Simulation summary

PbInTe (lead indium telluride) in No. 166
functional: optB86b-vdW
enthalpy of formation: -0.01 eV/atom

MgHfVN3 (magnesium hafnium vanadium nitride) in No. 11
functional: DFT (r2SCAN)
shear modulus G: 166 GPa
Young's modulus: 398 GPa

Nb2Fe2La3Sr2P2N7 in No. 139
functional: DFT (r2SCAN)
maximum local magnetic moment: 2.68 μB
saturation magnetization: 0.00 T
Fermi-level spin polarization magnitude: 0.00 %
energy of the lowest non-ferromagnetic order relative to the ferromagnetic state: -419.9 meV per magnetic atom

LiSr6Cu2O9 (lithium strontium copper oxide) in No. 71
functional: r²SCAN+U
K0: 101 GPa

TiCoPd2 in P4/mmm
functional: DFT (PBEsol)
enthalpy of formation: -0.48 eV/atom

GaAlO3 in R3c
functional: DD-r²SCANH with spin-orbit coupling
excess of the smallest direct bandgap over the fundamental bandgap at the DD-r2SCANH level: 0.08 eV

Mn4Ir3Ge (manganese iridium germanide) in No. 47
functional: DFT (r2SCAN)
remark: the magnetic order is undecided
magnetic moment: 0.11 μB per atom

BiGaO5C in No. 19
functional: r²SCAN+rVV10
density ρ: 6.06 g/cm^3
atomization energy per atom: 5.08 eV/atom

TaRe3Co8B4 (tantalum rhenium cobalt boride) in No. 6
functional: DFT (r2SCAN)
enthalpy of formation: -0.17 eV/atom

Sc2SbS5 in C2/m
functional: r²SCAN+rVV10
mean atomic volume: 23.1 Å³/atom

InMoO3 (indium molybdenum oxide) in No. 161
functional: HSEsol
magnetic moment: 0.00 μB per atom

Na3RuO4 (sodium ruthenium oxide) in No. 13
functional: DFT (r2SCAN)
K0: 80 GPa